Ge, phosphorus–vacancy complex (P$_{\mathrm{Ge}}$–Vac$_{\mathrm{Ge}}$), at the measured lattice, charge -3, atom: P with 3 Ge at 2.38 to 2.39 Å, part of the defect
functional: r2SCAN meta-GGA
net Bader charge on P in the ground state: -0.52 e